Calculated properties

ordered Zr₀.₅Ti₀.₅Mn₂ [C2/m, #12] by r²SCAN → E_form -0.1 eV atom⁻¹
Hf(SO₄)₂ (hafnium sulfate) [Pnma, #62] by r²SCAN → Hf 5d electron count per atom (filled states) 1.7, DOS-weighted average of E − E_VBM over occupied Hf 5d states -5.27 eV, S 3p electron count per atom (filled states) 1.2, DOS-weighted average of E − E_VBM over occupied S 3p states -6.50 eV, O 2p electron count per atom (filled states) 4.9, DOS-weighted average of E − E_VBM over occupied O 2p states -3.16 eV
YSc₂S₂ [R3̄m, #166] by r²SCAN → real part ε1 of the complex permittivity for 633 nm light -6.0, imaginary part of the relative permittivity at 633 nm 10
Rh₆Zn₅B [Immm, #71] by r²SCAN → real part ε1 of the complex permittivity for 633 nm light 0.14, imaginary part of the relative permittivity at 633 nm 15